At the revTPSS level, orthorhombic platinum silicide (Pnma) shows a mean density of states in a window of roughly ±0.4 eV centred on E_F of 0.255 states/eV per atom. At the DFT-PBE level, CrHfN2 (chromium hafnium nitride) (P4/mmm) (remark: doubtful) shows a nearest-neighbor distance averaged over all atoms of 2.185 angstrom. At the DFT-PBE level, Au3Ag3In2Sn (P3m1) shows a formation energy of 0.0 eV per atom. According to GFN1-xTB (tight binding), W2Mo2S5Se3 (P3m1) ((0001) in-plane biaxial strain of -1.5%) (remark: doubtful: it relaxed to a cell whose proportions differ from the given one's by over 8%) has a V/N of 18 Å³/atom. According to rev-vdW-DF2, WSTe (Pm) ((001) in-plane biaxial strain of +2%) has an E(ε) − E(0) of 10.44 meV/atom and a mean in-plane stress σ_∥ (positive = tensile) of 3.784 GPa. According to PET-OMAD-S (machine-learned potential), intermetallic HfLiGa (P-6m2) has a K_0 of 83 GPa. According to MACE-MPA-0 (machine-learned potential), Nb8C3N5 (Amm2) (uniaxial strain ∥ [010]: +0.75%) has a V/N of 11 Å³/atom. According to DFT-PBE, intermetallic Fe2Pt3PdNi2 (Pmm2) (remark: doubtful: it includes the strain energy of another functional's geometry) has a formation energy of -0.2 eV per atom.